Within r2SCAN+rVV10, a surface O atom (bonded to Si, and to Mo of the adsorbate; 0.2 Å below the adsorbate-free surface's top heavy atom) beside the adsorbed product of the step O-Mo(NtBu)2(NMe2)* + H2O → O-Mo(NtBu)(NHtBu)(NMe2)(OH)* (earlier: Mo(NtBu)2(NMe2)2 binds at O-H and loses NMe2 as HNMe2) on (101) face of alpha-cristobalite SiO<sub>2</sub> carrying 4.9 hydroxyls per square nanometre as single silanols (coverage 0.61 per nm²) (remark: the product may have lower forms) is found to have a bond length d(O-Si) of 1.61 angstrom and a d(O–Mo_ads) of 1.96 angstrom.
An O atom (bonded to 2 Si of the surface) of reacted O2 (split into O (on Si) and O (on Ge and Si)) on pristine Si<sub>0.5</sub>Ge<sub>0.5</sub>(100) with buckled dimers in a p(2×2) arrangement (coverage 0.82 per nm²) was studied in r2SCAN+rVV10 (remark: one random arrangement of the alloy; other products may be lower), where its O–Si bond length to the surface equals 1.68 angstrom and its vertical offset Δz from the highest non-H atom of the pre-adsorption surface equals -0.1 angstrom.